Computed values

RPBE at r2SCAN's lattice run on alpha-quartz SiO2 (P3_221), (C_Si–Ge_Si) defect complex, charge +1, C1 symmetry, local vibrational mode: the highest of 2 (remark: its lab check passed, but had no case like this) finished: vibrational frequency in the harmonic approximation = 1466 cm^-1
PBEsol at r2SCAN's lattice run on diamond cubic Si (Fd-3m), Se on Si's site next to interstitial N, charge +1, Cs symmetry, local vibrational mode: the 3rd highest of 3, mostly of atoms other than the defect's N finished: harmonic frequency calculated in the 64-atom host supercell with one k-point = 578 cm^-1
r²SCAN run on beta-Si3N4, (C_N–C_Si) defect complex, charge +1, C1 symmetry, local vibrational mode: the highest of 4, in a phonon gap (remark: its lab check passed, but had no case like this; the structure may be metastable in r2SCAN) finished: vibrational frequency in the harmonic approximation = 823 cm^-1, harmonic frequency calculated in the 84-atom host supercell with one k-point = 810 cm^-1, harmonic wavenumber for ¹²C → ¹³C isotopic substitution at both C sites of the defect = 818 cm^-1, harmonic wavenumber ω for ¹⁵N labelling of a single ¹⁴N site in the vicinity of the defect = 815 cm^-1
r2SCAN+rVV10 run on hydroxylated monoclinic HfO2(-111), with 2.3 terminal OH and 2.3 bridging OH per nm², band of the Si-O stretch of O bonded to Hf and Si (mixed with the skeletal bend at Si bonded to three C and O; bend of OH bonded to two Hf; one mode per cell) at the reacting site after the step O-H* + SiMe3Cl → O-SiMe3* + HCl, 1.3 nm² cell (remark: such values missed their lab check in r2SCAN+rVV10; the product may have lower forms) finished: vibrational frequency in the harmonic approximation = 953 cm^-1, ω_harm (D in place of H) = 949 cm^-1